First-principles data

r²SCAN on r²SCAN+rVV10 geometries predicts that a C atom (in CF2; bonded to 2 F, and to O and Si of the surface) of reacted CF2 (turned into CHF2O (with OH from the slab, on Si)) on α-cristobalite SiO2(101) with 4.9 single silanols per nm² (coverage 0.61 per nm²) (remark: other products may be lower) has a Bader charge of C (ground state) of 1.16 e, a Bader charge of C (with the core hole, counting its charge) of 0.52 e and an adsorbate's gain of Bader electrons with the core hole (which overstates the charge transfer) of 0.79.